GdLuO3 (Pba2) by r2SCAN → density ρ 8.53 g/cc, energy above the convex hull of competing phases 9 meV/atom, cohesive energy 7.16 eV/atom
Li4AgAuSb2 (P-4m2) by r2SCAN → density ρ 6.70 g/cc, energy above the convex hull of competing phases 20 meV/atom, cohesive energy 2.75 eV/atom, Fermi-level density of states 0.01 per eV per atom
Cu2Bi4Te (C2/m) by r²SCAN+rVV10 → density ρ 9.04 g/cc, cohesive energy 2.99 eV/atom, Fermi-level density of states 0.15 per eV per atom
AgSb3 (R-3m) by r²SCAN+rVV10 → density ρ 7.59 g/cc, energy above the convex hull of competing phases 110 meV/atom, cohesive energy 2.78 eV/atom, Fermi-level density of states 0.48 per eV per atom
SrCaNi2H6 (P4/mmm) by r2SCAN → density ρ 4.55 g/cc, energy above the convex hull of competing phases 23 meV/atom, cohesive energy 3.19 eV/atom, Fermi-level density of states 0.20 per eV per atom
TaNb2Sn (Ama2) by r2SCAN → density ρ 10.83 g/cc, energy above the convex hull of competing phases 2 meV/atom, cohesive energy 6.20 eV/atom, Fermi-level density of states 1.23 per eV per atom
Ca4HfN4 (Cmcm) by r2SCAN → density ρ 4.29 g/cc, cohesive energy 4.95 eV/atom
HfBeAs (P-6m2) by r²SCAN+rVV10 → density ρ 9.96 g/cc, energy above the convex hull of competing phases 369 meV/atom, cohesive energy 4.98 eV/atom, Fermi-level density of states 0.56 per eV per atom
RuGa3 (P4_2/mnm) by r2SCAN → density ρ 7.34 g/cc, energy above the convex hull of competing phases -69 meV/atom, cohesive energy 4.10 eV/atom
BaIr2B2 (Fddd) by r2SCAN → density ρ 11.21 g/cc, energy above the convex hull of competing phases -34 meV/atom, cohesive energy 6.34 eV/atom, Fermi-level density of states 0.22 per eV per atom
V3B7O12NI (I-4c2) by r²SCAN+U → density ρ 4.13 g/cc, energy above the convex hull of competing phases 36 meV/atom, Fermi-level density of states 0.26 per eV per atom
cadmium(II) telluride (Pm-3n) by r²SCAN+rVV10 → density ρ 4.60 g/cc, cohesive energy 2.28 eV/atom [lab value: CdTe (ZnS type, F-43m): cohesive energy = 99 kcal/mol (atomization enthalpy at 298 K, thermochemical cycle); CdTe (cubic, F-43m): density = 5.85 g/cm³]
KNbS2 (P2_1/m) by r²SCAN+rVV10 → density ρ 4.00 g/cc, energy above the convex hull of competing phases 60 meV/atom, cohesive energy 4.83 eV/atom, Fermi-level density of states 0.18 per eV per atom
Sc6RhN4 (I4/mmm) by r2SCAN → density ρ 4.83 g/cc, energy above the convex hull of competing phases 15 meV/atom, cohesive energy 6.22 eV/atom, Fermi-level density of states 0.23 per eV per atom
AuCdZn2 (Cmcm) by PBEsol → density ρ 11.29 g/cc, energy above the convex hull of competing phases 48 meV/atom, Fermi-level density of states 0.23 per eV per atom
MgAl4Ti5N10 (P3m1) by r2SCAN → density ρ 4.28 g/cc, energy above the convex hull of competing phases 46 meV/atom, cohesive energy 6.08 eV/atom, Fermi-level density of states 0.24 per eV per atom